Simulation summary

WC-type tantalum nitride, defect pair of a Ta-site vacancy and a Cr atom occupying a Ta lattice site, in the lowest-energy configuration along its migration path / r2SCAN meta-GGA (remark: a doubtful electronic state; not checked against measurements) / relaxation volume: -5.8 Å³ / local magnetic moment on the solute atom: 2.4 μ_B / total magnetization change on defect formation: 2.7 μ_B
α-quartz silica, defect pair of an interstitial Li atom and a Mg atom occupying a Si lattice site, lowest-energy configuration for each charge state / r2SCAN meta-GGA (remark: not checked against measurements) / relaxation volume of the defect with charge -1, electron chemical potential at the VBM: 23.5 Å³ / ΔV_rel (q = -1, E_F = E_C): 8.6 Å³ / rate of change of the formation energy with equibiaxial tensile strain in (001), charge -1, Fermi level at the top of the valence band: -129 meV/% / dE_f/dε for uniaxial stress ∥ [100] (ε > 0 in tension, q = -1, E_F = E_VBM, min. over orientations): -80 meV/% / strain coefficient of the formation energy (tension positive) for uniaxial loading along [100] with free lateral relaxation, most positive over orientations, charge -1, Fermi level at E_V: -2 meV/%
ferroelectric orthorhombic hafnium oxide, defect pair of a N atom occupying an O lattice site and a C atom occupying an O lattice site, lowest-energy configuration for each charge state / HSE06 hybrid DFT (remark: not checked against measurements) / relaxation volume of the defect with charge +1, electron chemical potential at the VBM: 5.3 Å³ / ΔV_rel (q = +1, E_F = E_C): 6.7 Å³ / rate of change of the formation energy with equibiaxial tensile strain in (001), charge +1, Fermi level at the top of the valence band: -299 meV/% / strain coefficient of the formation energy for uniaxial stress along [100], tension positive, charge state q = +1, E_F = VBM: -139 meV/%
aluminum arsenide, Ni atom occupying an Al lattice site, lowest-energy configuration for each charge state / DD-r2SCAN (remark: not checked against measurements) / relaxation volume of the defect with charge -2, electron chemical potential at the VBM: -2.0 Å³ / ΔV_rel (q = -2, E_F = E_C): 3.9 Å³ / rate of change of the formation energy with equibiaxial tensile strain in (001), charge -2, Fermi level at the top of the valence band: 10 meV/% / dE_f/dε for uniaxial stress ∥ [110] (ε > 0 in tension, q = -2, E_F = E_VBM, min. over orientations): -3 meV/% / strain coefficient of the formation energy (tension positive) for uniaxial loading along [110] with free lateral relaxation, most positive over orientations, charge -2, Fermi level at E_V: 13 meV/%
4H-silicon carbide, defect pair of a B atom occupying a Si lattice site and an Al atom occupying a Si lattice site, lowest-energy configuration for each charge state / r2SCAN meta-GGA (remark: the pair may not be bound; not checked against measurements) / relaxation volume of the defect with charge -2, electron chemical potential at the VBM: -2.3 Å³ / ΔV_rel (q = -2, E_F = E_C): -3.0 Å³ / rate of change of the formation energy with equibiaxial tensile strain in (001), charge -2, Fermi level at the top of the valence band: 125 meV/% / dE_f/dε for uniaxial stress ∥ [100] (ε > 0 in tension, q = -2, E_F = E_VBM, min. over orientations): 46 meV/% / strain coefficient of the formation energy (tension positive) for uniaxial loading along [100] with free lateral relaxation, most positive over orientations, charge -2, Fermi level at E_V: 55 meV/%
ScAl (Pm-3m), defect pair of a Sc-site vacancy and an interstitial O atom / r2SCAN meta-GGA / relaxation volume V_rel calculated with a supercell of 216 lattice sites: -6.8 Å³ / shortest defect–Al distance: 1.85 Å / offset of the O atom from the centre of the vacant lattice site: 2.55 Å / QTAIM charge of the O defect atom: -1.77 e
TiSi2 (Fddd), interstitial C next to a vacancy of Ti, in a hole beside the vacant site, with a the shortest axis and c the longest / r2SCAN meta-GGA / relaxation volume V_rel calculated with a supercell of 192 lattice sites: 0.8 Å³ / shortest defect–Si distance: 1.89 Å / offset of the C atom from the centre of the vacant lattice site: 2.71 Å / QTAIM charge of the C defect atom: -2.74 e
silicon, defect pair of an In substitutional and an In substitutional, lowest-energy configuration for each charge state / HSE06 hybrid DFT / relaxation volume of the defect with charge -1, electron chemical potential at the VBM: 22.5 Å³ / ΔV_rel (q = -1, E_F = E_C): 25.4 Å³ / rate of change of the formation energy with equibiaxial tensile strain in (001), charge -1, Fermi level at the top of the valence band: -173 meV/% / dE_f/dε for uniaxial stress ∥ [110] (ε > 0 in tension, q = -1, E_F = E_VBM, min. over orientations): -114 meV/% / strain coefficient of the formation energy (tension positive) for uniaxial loading along [110] with free lateral relaxation, most positive over orientations, charge -1, Fermi level at E_V: -49 meV/%
rhodium silicide (Pnma), interstitial C atom, another low-energy site, C with 1 Si and 3 Rh neighbors, 1.50 Å from the nearest ideal Si lattice position / r2SCAN meta-GGA (remark: rough, from a coarse k-mesh) / relaxation volume: 9.6 Å³
gallium nitride, defect pair of an interstitial F atom and a Cd atom occupying a Ga lattice site, lowest-energy configuration for each charge state / r2SCAN meta-GGA (remark: not checked against measurements) / relaxation volume of the defect with charge -1, electron chemical potential at the VBM: 16.1 Å³ / ΔV_rel (q = -1, E_F = E_C): 10.4 Å³ / rate of change of the formation energy with equibiaxial tensile strain in (001), charge -1, Fermi level at the top of the valence band: -272 meV/% / dE_f/dε for uniaxial stress ∥ [100] (ε > 0 in tension, q = -1, E_F = E_VBM, min. over orientations): -106 meV/% / strain coefficient of the formation energy (tension positive) for uniaxial loading along [100] with free lateral relaxation, most positive over orientations, charge -1, Fermi level at E_V: -83 meV/%
rutile GeO2 (P42/mnm), Sb on Ge's site next to a vacancy of O, in its lowest form at each charge / HSE06 hybrid DFT (remark: the pair may not be bound; not checked against measurements) / relaxation volume of the defect with charge +3, electron chemical potential at the VBM: 11.0 Å³ / ΔV_rel (q = +3, E_F = E_C): 36.4 Å³ / rate of change of the formation energy with equibiaxial tensile strain in (001), charge +3, Fermi level at the top of the valence band: -166 meV/% / strain coefficient of the formation energy for uniaxial stress along [100], tension positive, charge state q = +3, E_F = VBM: -46 meV/%
aluminum nitride, defect pair of a Hf atom occupying an Al lattice site and a B atom occupying an Al lattice site, lowest-energy configuration for each charge state / r2SCAN meta-GGA (remark: not checked against measurements) / relaxation volume of the defect with charge +1, electron chemical potential at the VBM: -2.3 Å³ / ΔV_rel (q = +1, E_F = E_C): 4.4 Å³ / rate of change of the formation energy with equibiaxial tensile strain in (001), charge +1, Fermi level at the top of the valence band: 93 meV/% / dE_f/dε for uniaxial stress ∥ [100] (ε > 0 in tension, q = +1, E_F = E_VBM, min. over orientations): 21 meV/% / strain coefficient of the formation energy (tension positive) for uniaxial loading along [100] with free lateral relaxation, most positive over orientations, charge +1, Fermi level at E_V: 41 meV/%
cadmium telluride, Co atom occupying a Cd lattice site, lowest-energy configuration for each charge state / HSE06 hybrid DFT (remark: not checked against measurements) / V_rel (q = 0): -15.7 Å³ / dE_f/dε for biaxial strain in the (001) plane, tension positive, q = 0: 27 meV/% / formation energy change per unit tensile strain under [110] uniaxial stress, defect charge 0: 14 meV/%
beta-Si3N4 (P63/m), C on Si's site next to Hf on Si's site, in its lowest form at each charge / HSE06 hybrid DFT (remark: not checked against measurements) / relaxation volume of the defect with charge -1, electron chemical potential at the VBM: 6.1 Å³ / ΔV_rel (q = -1, E_F = E_C): 3.9 Å³
zinc telluride, Sn atom occupying a Zn lattice site, lowest-energy configuration for each charge state / DD-r2SCAN (remark: not checked against measurements) / relaxation volume of the defect with charge +1, electron chemical potential at the VBM: 25.7 Å³ / ΔV_rel (q = +1, E_F = E_C): 42.6 Å³ / rate of change of the formation energy with equibiaxial tensile strain in (001), charge +1, Fermi level at the top of the valence band: -75 meV/% / strain coefficient of the formation energy for uniaxial stress along [110], tension positive, charge state q = +1, E_F = VBM: -37 meV/%
theta-alumina, defect pair of a N atom occupying an O lattice site and a Mg atom occupying an Al lattice site, lowest-energy configuration for each charge state / r2SCAN meta-GGA (remark: not checked against measurements) / V_rel (q = 0): 8.2 Å³ / dE_f/dε for biaxial strain in the (001) plane, tension positive, q = 0: -337 meV/% / formation energy change per unit tensile strain under [100] uniaxial stress, defect charge 0: -154 meV/%
zinc-blende InP (F-43m), interstitial La, in the lowest form on its migration path / HSE06 hybrid DFT (remark: a rival form or path lies close; the same calculation in r2SCAN missed its lab check) / relaxation volume of the defect with charge +3, electron chemical potential at the VBM: 48.5 Å³ / ΔV_rel (q = +3, E_F = E_C): 91.1 Å³
rhombohedral lanthanum aluminate, defect pair of a N atom occupying an O lattice site and a Ca atom occupying a La lattice site, lowest-energy configuration for each charge state / r2SCAN meta-GGA (remark: rough, as the host's stress is far from linear; depends on the cell's size; not checked against measurements) / relaxation volume of the defect with charge +4, electron chemical potential at the VBM: 12.8 Å³ / ΔV_rel (q = +4, E_F = E_C): 9.0 Å³ / rate of change of the formation energy with equibiaxial tensile strain in (001), charge +4, Fermi level at the top of the valence band: -206 meV/% / dE_f/dε for uniaxial stress ∥ [100] (ε > 0 in tension, q = +4, E_F = E_VBM, min. over orientations): -151 meV/% / strain coefficient of the formation energy (tension positive) for uniaxial loading along [100] with free lateral relaxation, most positive over orientations, charge +4, Fermi level at E_V: 129 meV/%
gallium arsenide, Zr atom occupying a Ga lattice site, lowest-energy configuration for each charge state / HSE06 hybrid DFT / V_rel (q = 0): 13.8 Å³ / biaxial strain coefficient of the defect formation energy ((001) plane, tensile positive), lowest value over all orientations, charge state 0: -85 meV/% / maximum dE_f/dε over defect orientations for biaxial tensile strain in the (001) plane, charge state 0: -44 meV/% / strain derivative of the defect formation energy for uniaxial stress along [110] (tensile strain positive), charge state 0, minimum over defect orientations: -42 meV/% / strain sensitivity of the defect formation energy under [110] uniaxial tensile stress, signed maximum over orientations (q = 0): -21 meV/%
germanium, defect pair of a S substitutional and an Al substitutional, lowest-energy configuration for each charge state / HSE06 hybrid DFT / relaxation volume of the defect with charge +1, electron chemical potential at the VBM: 1.9 Å³ / ΔV_rel (q = +1, E_F = E_C): 10.0 Å³ / rate of change of the formation energy with equibiaxial tensile strain in (001), charge +1, Fermi level at the top of the valence band: -11 meV/% / dE_f/dε for uniaxial stress ∥ [110] (ε > 0 in tension, q = +1, E_F = E_VBM, min. over orientations): -11 meV/% / strain coefficient of the formation energy (tension positive) for uniaxial loading along [110] with free lateral relaxation, most positive over orientations, charge +1, Fermi level at E_V: 0 meV/%
tungsten, defect pair of a single vacancy and a vanadium substitutional, in the lowest-energy configuration along its migration path / DFT (PBEsol) (remark: a rival form or path lies close; this method missed its lab check) / relaxation volume: -8.0 Å³
hafnon (hafnium silicate), defect pair of a Ti atom occupying a Hf lattice site and a F atom occupying an O lattice site, lowest-energy configuration for each charge state / DD-r2SCAN (remark: not checked against measurements) / relaxation volume of the defect with charge +1, electron chemical potential at the VBM: -5.8 Å³ / ΔV_rel (q = +1, E_F = E_C): -1.9 Å³ / rate of change of the formation energy with equibiaxial tensile strain in (001), charge +1, Fermi level at the top of the valence band: 161 meV/% / dE_f/dε for uniaxial stress ∥ [100] (ε > 0 in tension, q = +1, E_F = E_VBM, min. over orientations): 45 meV/% / strain coefficient of the formation energy (tension positive) for uniaxial loading along [100] with free lateral relaxation, most positive over orientations, charge +1, Fermi level at E_V: 108 meV/%
zinc-blende GaP (F-43m), interstitial Ni, in the lowest form on its migration path / HSE06 hybrid DFT (remark: not checked against measurements) / V_rel (q = 0): 5.8 Å³
tetragonal rutile tin dioxide, interstitial S atom, in the lowest-energy configuration along its migration path / DFT (PBEsol) (remark: a rival form or path lies close; not checked against measurements) / relaxation volume of the defect with charge +2, electron chemical potential at the VBM: 16.2 Å³ / ΔV_rel (q = +2, E_F = E_C): 33.4 Å³